First-principles data

K3Pb3Sn2SiH3 in P31m
functional: r²SCAN+rVV10
atomic volume: 27.3 A^3/atom

Ca1 Hg1 O6 Sn2 in R3, no. 146
functional: DFT-HSE06
atomic volume: 13.7 A^3/atom

Sm3(BO3)S3 in P-1
functional: DFT-r2SCAN
atomic volume: 17.4 A^3/atom

Ge1 Pd2 Sr1 in P6_3/mmc, no. 194
functional: DFT-r2SCAN
atomic volume: 21.8 A^3/atom